Simulation summary

short-circuited Mo(110)/wurtzite Al0.67Sc0.33N(0001)/Mo(110) capacitor, 8 cation planes thick, ordered alloy with zigzag chains of the rarer cation, bcc Mo strained to fit the film, abrupt single-domain model, polarized from bottom to top, with one N vacancy in the layer of cation plane 6 from the bottom, one per 83 Å², neutral cell / PBEsol on r2SCAN+rVV10 geometries (remark: not checked against measurements) / formation energy of a vacancy with respect to N2 at 0 K, without correction 4.17 eV
short-circuited Ru(0001)/Pca2_1-HfO2(111)/Ru(0001) heterostructure, 6 cation planes thick, hcp Ru strained to fit the film, abrupt single-domain model, polarization counted from cubic fluorite, polarized from bottom to top, with one O vacancy just under cation plane 3 from the bottom (by its place in the cubic fluorite), on a site that is threefold in the bulk, one per 45 Å², neutral cell / LDA on r2SCAN+rVV10 geometries (remark: not checked against measurements) / formation energy of a vacancy with respect to O2 at 0 K, without correction 6.72 eV
a shorted capacitor of wurtzite AlN (0001) between Al(111) electrodes, 8 cation planes thick, fcc Al strained to fit the film, abrupt single-domain model, polarized from bottom to top, with one N vacancy in the outermost layer at the bottom interface, one per 58 Å², neutral cell / r2SCAN+rVV10 (remark: not checked against measurements; an electrode reconstructed) / formation energy of a vacancy with respect to N2 at 0 K, without correction 4.23 eV / Bader electron transfer from the defect to the bottom electrode atoms 0.69 / net electrons gained by the top electrode's host atoms from the defect (QTAIM) 0.00
Pca2_1 Hf0.5Zr0.5O2(111) ferroelectric capacitor with Rh(111) electrodes under short-circuit boundary conditions, 6 cation planes thick, ordered alloy, fcc Rh strained to fit the film, abrupt single-domain model, polarization counted from cubic fluorite, polarized from bottom to top, with one O vacancy just above cation plane 4 from the bottom (by its place in the cubic fluorite), on a site that is fourfold in the bulk, one per 45 Å², neutral cell / PBEsol on r2SCAN+rVV10 geometries (remark: not checked against measurements) / formation energy of a vacancy with respect to O2 at 0 K, without correction 5.93 eV